Calculated properties

(211) cubic Sr3Ta4O12 surface (Im-3m) by r²SCAN => surface energy per unit area 1.43 J/m^2
BaGaN (P4/nmm), (210) surface by r²SCAN (remark: perhaps lowered by a distortion) => surface energy per unit area 0.46 J/m^2
(010) monoclinic PdGa3(NO2)4(NO3)16 surface (C2) by r2SCAN+rVV10 (remark: perhaps lowered by a distortion) => surface energy per unit area 0.19 J/m^2
(10-10) hexagonal Ti3Rh2Cd3 surface (P-62m) by r²SCAN => surface energy per unit area 1.51 J/m^2
(110) tetragonal Be2SnGeP4 surface (I-4) by r2SCAN+rVV10 => surface energy per unit area 1.19 J/m^2
VCr (Pm-3m), (211) surface, no spin by GGA-PBEsol => surface energy per unit area 3.50 J/m^2
(201) tetragonal RbCuTe2 surface (P4/nmm) by r2SCAN+rVV10 => surface energy per unit area 0.34 J/m^2
(0001) rhombohedral Hf2Rh3In2 surface (R-3m) by r²SCAN => surface energy per unit area 0.87 J/m^2
(110) tetragonal Li2AlBO4 surface (I-4) by r²SCAN => surface energy per unit area 1.38 J/m^2
(103) orthorhombic MgPdAl surface (Imma) by r²SCAN => surface energy per unit area 1.42 J/m^2
(01-12) rhombohedral Li3AgZn surface (R3m) by r²SCAN => surface energy per unit area 0.70 J/m^2
LuNi4B (P6/mmm), (10-11) surface, no spin by r²SCAN => surface energy per unit area 2.28 J/m^2
Ta5Nb5Mo2 (C2/m), (10-1) surface by r²SCAN => surface energy per unit area 2.72 J/m^2
(310) orthorhombic InAl2N3 surface (Cmc21) by r2SCAN+rVV10 => surface energy per unit area 2.26 J/m^2
(110) orthorhombic Ac3InS6 surface (Cmc21) by r2SCAN+rVV10 => surface energy per unit area 0.70 J/m^2
Hf4Cd2N (Fd-3m), (331) surface by r2SCAN+rVV10 => surface energy per unit area 1.92 J/m^2